Calculated properties

Q: What does DFT-PBEsol give for monoclinic ZnInF5 [C2/c]?
A: The average high-frequency dielectric constant is 2.522 and the orientationally averaged refractive index in the long-wavelength limit is 1.588.

Q: What does DFT-PBEsol give for CdPb5Se6 [C2/m] (remark: doubtful)?
A: The average high-frequency dielectric constant is 20.33 and the orientationally averaged refractive index in the long-wavelength limit is 4.509.

Task: estimate the DFT (LDA) result for stannite Zn2CuInS4 [I-42m] (remark: doubtful).
Answer: average high-frequency dielectric constant 7.850 and orientationally averaged refractive index in the long-wavelength limit 2.802

Q: What does r²SCAN+D3(BJ) give for monoclinic ordered Rb2PdSe1.5S0.5 [Cm]?
A: The average high-frequency dielectric constant is 5.531 and the orientationally averaged refractive index in the long-wavelength limit is 2.352.

Task: estimate the DFT-PBEsol result for SnSi2O6 [C2].
Answer: average high-frequency dielectric constant 2.845 and orientationally averaged refractive index in the long-wavelength limit 1.687

Q: What does DFT (r2SCAN) give for triclinic Rb2As2Cl3F5 [P1]?
A: The average high-frequency dielectric constant is 2.342 and the orientationally averaged refractive index in the long-wavelength limit is 1.530.

Task: estimate the DFT-PBEsol result for tetragonal Ga6P3As2Sb [P-4m2] (remark: doubtful).
Answer: average high-frequency dielectric constant 13.08, mean κ_lat (T = 300 K) 22.52 W/(m·K), 300 K lattice thermal conductivity (LTC) transverse to the c axis 26.01 W/(m·K), c-axis lattice thermal conductivity at 300 K 15.53 W/(m·K), average κ_L at 300 K (isotopically pure) 23.00 W/(m·K) and orientationally averaged refractive index in the long-wavelength limit 3.616

Q: What does DFT (r2SCAN) give for monoclinic ordered ZnSnSe1.5Te0.5 [Cm] (remark: doubtful)?
A: The average high-frequency dielectric constant is 8.966 and the orientationally averaged refractive index in the long-wavelength limit is 2.994.